Simulation summary

wurtzite Al0.75Sc0.25N doped with 16.7% Y on the cation sites, (0001) film at +2% biaxial strain, one quasi-random Al28Sc12Y8N48 cell by PBEsol (remark: the same calculation in r2SCAN+rVV10 missed its lab check) -> thickness coupling coefficient kt² 34.1 %
Mg-Ti co-doped wurtzite AlN with 8.33% Mg and 8.33% Ti on the cation sites, (0001) film at +1% biaxial strain, one quasi-random Al40Mg4Ti4N48 cell by r²SCAN+rVV10 (remark: this method missed its lab check) -> thickness coupling coefficient kt² 13.3 %
Na-Y co-doped wurtzite ZnO with 8.33% Na and 8.33% Y on the cation sites, stress-free, one quasi-random Zn40Na4Y4O48 cell by HSE06 (remark: not checked against measurements) -> thickness coupling coefficient kt² 11.6 %
wurtzite AlN doped with 8.33% B on the cation sites, (0001) film at 0% biaxial strain, one quasi-random Al44B4N48 cell by r2SCAN (remark: the same calculation in r2SCAN+rVV10 missed its lab check) -> thickness coupling coefficient kt² 5.0 %
wurtzite Al0.75Sc0.25N doped with 8.33% La on the cation sites, (0001) film at 0% biaxial strain, one quasi-random Al32Sc12La4N48 cell by r²SCAN+rVV10 (remark: this method missed its lab check) -> thickness coupling coefficient kt² 14.4 %
wurtzite AlN doped with 4.17% Sc on the cation sites, stress-free, one quasi-random Al46Sc2N48 cell by HSE06 (remark: the same calculation in r2SCAN+rVV10 missed its lab check) -> thickness coupling coefficient kt² 8.1 %
wurtzite AlN doped with 16.7% Y on the cation sites, (0001) film at -3% biaxial strain, one quasi-random Al40Y8N48 cell by PBEsol (remark: the same calculation in r2SCAN+rVV10 missed its lab check) -> thickness coupling coefficient kt² 4.3 %
wurtzite ZnO doped with 50% Mg on the cation sites, (0001) film at -1% biaxial strain, one quasi-random Zn24Mg24O48 cell by PBEsol (remark: not checked against measurements) -> thickness coupling coefficient kt² 10.7 %
wurtzite AlN with Zn on 16.7% of the cation sites and Hf on 16.7% of the cation sites, (0001) film at +2% biaxial strain, one quasi-random Al32Zn8Hf8N48 cell by r2SCAN (remark: the same calculation in r2SCAN+rVV10 missed its lab check) -> thickness coupling coefficient kt² 20.1 %
wurtzite AlN with Ca on 16.7% of the cation sites and Ti on 16.7% of the cation sites, (0001) film at -1% biaxial strain, one quasi-random Al32Ca8Ti8N48 cell by PBEsol (remark: the same calculation in r2SCAN+rVV10 missed its lab check) -> thickness coupling coefficient kt² 6.5 %
wurtzite Al0.75Sc0.25N doped with 4.17% La on the cation sites, stress-free, one quasi-random Al34Sc12La2N48 cell by r2SCAN (remark: the same calculation in r2SCAN+rVV10 missed its lab check) -> thickness coupling coefficient kt² 11.9 %
Ca-Si co-doped wurtzite AlN with 16.7% Ca and 16.7% Si on the cation sites, (0001) film at +2% biaxial strain, one quasi-random Al32Ca8Si8N48 cell by PBEsol (remark: the same calculation in r2SCAN+rVV10 missed its lab check) -> thickness coupling coefficient kt² 9.6 %
Zn-Si co-doped wurtzite GaN with 12.5% Zn and 12.5% Si on the cation sites, stress-free, one quasi-random Ga36Zn6Si6N48 cell by HSE06 (remark: not checked against measurements) -> thickness coupling coefficient kt² 1.3 %
wurtzite ZnO with Be on 8.33% of the cation sites, (0001) film at -3% biaxial strain, one quasi-random Zn44Be4O48 cell by PBEsol (remark: not checked against measurements) -> thickness coupling coefficient kt² 3.0 %
wurtzite AlN with In on 8.33% of the cation sites and Y on 8.33% of the cation sites, stress-free, one quasi-random Al40In4Y4N48 cell by r2SCAN (remark: the same calculation in r2SCAN+rVV10 missed its lab check) -> thickness coupling coefficient kt² 7.0 %
Al0.83Sc0.17N (wurtzite, compensated vacancies, cation sites 2.08% vacant, N sites 2.08% vacant), stress-free, one quasi-random Al39Sc8N47 cell by PBEsol (remark: the same calculation in r2SCAN+rVV10 missed its lab check) -> thickness coupling coefficient kt² 16.2 %
Zn-Ti co-doped wurtzite GaN with 16.7% Zn and 16.7% Ti on the cation sites, (0001) film at +2% biaxial strain, one quasi-random Ga32Zn8Ti8N48 cell by LDA (remark: not checked against measurements) -> thickness coupling coefficient kt² 5.9 %
w-GaN with 6.25% Si and 2.08% compensating vacancies on the cation sublattice, stress-free, one quasi-random Ga44Si3N48 cell by LDA (remark: not checked against measurements) -> thickness coupling coefficient kt² 1.8 %
Sc-doped wurtzite AlN (50% of cations replaced), dopants in full columns along [0001], stress-free, Al24Sc24N48 cell by LDA (remark: the same calculation in r2SCAN+rVV10 missed its lab check; functionals disagree widely) -> thickness coupling coefficient kt² 49.7 %
wurtzite AlN doped with 8.33% Lu on the cation sites, (0001) film at +1% biaxial strain, one quasi-random Al44Lu4N48 cell by LDA (remark: the same calculation in r2SCAN+rVV10 missed its lab check) -> thickness coupling coefficient kt² 13.8 %
wurtzite AlN with Mg on 8.33% of the cation sites and Si on 8.33% of the cation sites, (0001) film at -1% biaxial strain, one quasi-random Al40Mg4Si4N48 cell by LDA (remark: the same calculation in r2SCAN+rVV10 missed its lab check) -> thickness coupling coefficient kt² 6.1 %
wurtzite Al0.67Sc0.33N doped with 16.7% B on the cation sites, (0001) film at +1% biaxial strain, one quasi-random Al24Sc16B8N48 cell by r²SCAN+rVV10 (remark: this method missed its lab check) -> thickness coupling coefficient kt² 20.1 %
wurtzite Al0.75Sc0.25N doped with 16.7% Y on the cation sites, stress-free, one quasi-random Al28Sc12Y8N48 cell by r2SCAN (remark: the same calculation in r2SCAN+rVV10 missed its lab check) -> thickness coupling coefficient kt² 19.4 %
wurtzite GaN with Y on 41.7% of the cation sites, stress-free, one quasi-random Ga28Y20N48 cell by r²SCAN+rVV10 (remark: not checked against measurements) -> thickness coupling coefficient kt² 14.6 %